Q: What does r2SCAN give for Sc4Al2N3(0001) (#164)?
A: The work function is 4.48 eV.

Task: estimate the r2SCAN result for Ca2GaSi3 (#44).
Answer: ρ 3.14 g/cm3, decomposition energy (negative if stable) 18 meV/atom, E_coh 3.97 eV per atom and total DOS at the Fermi energy 0.30 per eV per atom

Task: estimate the r2SCAN+U result for Ag2MoO5 (#2).
Answer: ρ 5.73 g/cm3

Q: What does r2SCAN, against HSE06's band edges give for interstitial H (H_i) in PbMg15Te16 (#217)?
A: The donor transition level below the conduction band minimum is 1.65 eV, the acceptor ionization energy is 0.76 eV, the energy separation between the deepest defect level and the nearest band edge is 0.76 eV and the H⁺ interstitial formation energy at the valence band edge is 1.07 eV.

Task: estimate the r2SCAN result for NiPd2Te2 (#150).
Answer: enthalpy of formation -0.30 eV per atom

Task: estimate the r2SCAN result for Zr15Ni16Sn14Sb2 (#8).
Answer: shear modulus of elasticity 66 GPa and modulus of elasticity in tension 168 GPa

Q: What does PBEsol give for BaSc4Ir3Zn (#129)?
A: The B_0 is 44 GPa.

Task: estimate the r2SCAN+rVV10 result for the (001) surface of Hg5In2S8 (I-4m2).
Answer: surface formation energy 0.36 J/m^2

Task: estimate the r2SCAN result for Sr2IrO3(112) (#71).
Answer: surface formation energy 0.95 J/m^2

Task: estimate the r2SCAN result for Pb2Sc4GeO12 (#2) (nonmagnetic calculation).
Answer: enthalpy of formation -2.58 eV per atom

Task: estimate the r2SCAN+rVV10 result for Sr3Zr4Zn10 (#187) (remark: the magnetic order is undecided).
Answer: net spin moment 0.04 μB per atom

Task: estimate the r2SCAN result for AgAuSc2O4 (#59).
Answer: net spin moment 0.00 μB per atom